DFT results

* gas-phase reaction e + SnF(OH) → OH⁺ + SnF + 2e: r2SCAN-D4//ωB97X-D3(BJ) (remark: not checked against measurements) thermochemical threshold E_th(0 K) 17.07 eV